Calculated properties

SrCo2ZrO6 (space group P4/mmm, tetragonal) (P = 9 GPa) was studied in PET-MAD-S 1.6 (machine-learned potential), where its V/N equals 9.7 Å3/atom. Within PBE, Pt2Al3 (space group P-3m1, trigonal) is found to have a V/N of 16.3 Å3/atom. SnSi5Ge6 (space group Cm, monoclinic) was studied in GFN1-xTB (tight binding), where its V/N equals 23.8 Å3/atom. Mn3GaN (space group Pm-3m, cubic) (strained +1.8% in shear between [110] and [001]) was studied in PBE, where its mean NN distance equals 2.039 Å, its minimum first-shell distance around Mn equals 1.886 Å and its distance from Mn to its farthest first-shell neighbor equals 1.886 Å. Within GW (G0W0 from PBE), Hf2ZrSiO8 (space group Pmm2, orthorhombic) is found to have a calculated direct gap Eg,dir of 3.106 eV. Ga6Se2Te7 (space group C2/m) was studied in r²SCAN+D3(BJ), where its V/N equals 25.4 Å3/atom. GaScO3 (space group R-3, rhombohedral) (using the GaAlO3 cell parameters) was studied in SevenNet-0 (machine-learned potential), where its frequency of the lowest Γ-point optical mode (negative values denote imaginary frequencies) equals 200.3 cm^-1. BaPt2Se3 (space group P41212, tetragonal) was studied in PBE, where its V/N equals 27.9 Å3/atom. Within PET-OMat-S (machine-learned potential), In3Ga2AlSb6 (space group C2) is found to have a frequency of the lowest Γ-point optical mode (negative values denote imaginary frequencies) of 42.71 cm^-1. Within PBE, FeCo7 (space group Cmm2, orthorhombic) (uniaxial strain ε = +1% along [010]) is found to have a calculated energy band gap of 0.00 eV. TaMo (space group Pm-3m, cubic) (strained +5.4% in shear between [001] and [110]) was studied in PBEsol, where its density of electronic states g(E) within roughly 0.2 eV on either side of the Fermi level equals 0.584 states/eV per atom, its Fermi-surface average of vF equals 8.000 10⁵ m/s and its shear stress component equals 3.764 GPa. Within r2SCAN, SnGeSiS6 (space group Cc, monoclinic) (under biaxial strain of -3% in the (001) plane) is found to have a harmonic mean of the directional hole effective masses of 1.067 mₑ, a strain energy per atom of 5.850 meV per atom and an average in-plane normal stress (+ tensile, − compressive) of -1.224 GPa. Within PBEsol, LaScHf2O7 (space group C2, monoclinic) is found to have a unit cell dimension a of 6.900 Å, a b lattice parameter of 9.145 Å, a lattice parameter c of 5.450 Å, a volumetric mass density of 6.359 g/cm3, a mean NN distance of 2.006 Å and a conventional unit-cell parameter β of 97.44 deg. Within MACE-MPA-0 (machine-learned potential), Nb2CSb MAX phase is found to have a G_VRH of 78.14 GPa, a modulus of elasticity (Hill average) of 206.8 GPa, an elastic tensor component C11 of 276.2 GPa, an elastic tensor component C12 of 133.0 GPa, an elastic tensor component C13 of 156.9 GPa and an elastic tensor component C33 of 319.7 GPa. WSnSi (space group Cmcm, orthorhombic) (using the WGeSi cell parameters) was studied in LDA (remark: doubtful), where its density of electronic states g(E) within roughly 0.2 eV on either side of the Fermi level equals 0.111 states/eV per atom. Within PBEsol, In3AlS4 (space group I-42m, tetragonal) is found to have a volumetric mass density of 4.470 g/cm3, a mean NN distance of 2.521 Å, a unit cell dimension a of 7.693 Å, a lattice parameter c of 6.273 Å and a mean distance d_avg of the 2 nearest atoms from the S site of 2.383 Å. Within PBE, K4BiSbO5 (space group Amm2, orthorhombic) is found to have a unit cell dimension a of 6.504 Å, a b lattice parameter of 4.048 Å, a lattice parameter c of 18.98 Å, a volumetric mass density of 3.770 g/cm3 and a mean NN distance of 2.283 Å. PbGe3Se4 (space group Pm) (+1.5% biaxial strain in the (001) plane) was studied in r²SCAN+rVV10, where its V/N equals 25.5 Å3/atom. Within PBE, PbGe7 (space group P3m1, trigonal) is found to have a volumetric mass density of 5.700 g/cm3, a mean NN distance of 2.535 Å, a unit cell dimension a of 4.167 Å, a lattice parameter c of 13.87 Å and a mean distance d_avg of the 4 nearest atoms from the Pb site of 2.697 Å. Within PBE0@PBE, β-CsCl is found to have a calculated direct gap Eg,dir of 6.966 eV. In experiments on CsCl (Pm-3m), the band gap is 8.4 eV (approximate, exciton absorption not clearly separated, optical absorption). Within PBE+U, CuInF4 (space group Cmmm, orthorhombic) (strained +1.8% in shear between [010] and [100]) is found to have a max. atomic spin moment ms of 0.132 Bohr magnetons. Ba3Sn2As4 (space group P21/c, monoclinic) (uniaxial strain ε = +1.2% along [001]) was studied in LDA, where its distance from Sn to its farthest first-shell neighbor equals 2.793 Å and its mean transverse normal strain equals -0.361 %. Within PET-MAD-S 1.6 (machine-learned potential), Ge7Si3 (space group R3m, rhombohedral) is found to have a bulk modulus B of 71 GPa. Within AM05, Nb3W3Co6Cu (space group Cm, monoclinic) (remark: doubtful: it includes the strain energy of another functional's geometry) is found to have a formation energy per atom of -0.11 eV per atom.